Simulation summary

crystal  system  method  remark  ΔE vs. main interface site (Si site, Si interior) [eV]  energy change on moving the impurity from the main interface site to a substitutional site in the third atomic layer of Si [eV]  substitutional impurity energy in the first atomic plane of silicon, referenced to the principal interfacial site [eV]
aluminum contact on silicon, Al(001)/Si(001), with antimony replacing silicon at the interface  1.69×10¹⁴ cm⁻²  HSE  the contact is strongly strained; a lone dopant may differ; an idealized interface; the same calculation in r2SCAN failed its lab check  1.37  0.63  0.00